Simulation summary

hybrid DFT (HSE06) run on HfO2 in Pca21, complex formed by a Sr dopant on a Hf site and an O monovacancy (SrHf–VO), charge +1, spin 1/2, on the O site with 3 Hf at a mean 2.10 Å, about C1 symmetry, nucleus: O with 3 Hf at 2.10 to 2.19 Å and 1 O at 2.19 Å, 2.19 Å from the atom with the most spin (remark: this charge is never the stable one; the electron may be partly the host's own) finished: isotropic ¹⁷O HFCC = -62.2 MHz, ¹⁷O anisotropic hfi parameter (A∥ − a)/2 = -72.6 MHz, ¹⁷O nuclear quadrupole coupling e²Qq/h = -6.81 MHz, η = 0.08, ∫(ρ↑ − ρ↓) dV over the atom's Voronoi cell = 0.450 electrons, local s-channel spin population (PAW-sphere projection) = 0.011 electrons